Crystal, Method, Remark, Thermochemical threshold energy at 0 K [eV]
gas-phase dissociative electron attachment e⁻ + WMe4 → WMe3 + CH3⁻, ωB97M-V//ωB97X-D3(BJ), not checked against measurements, 2.95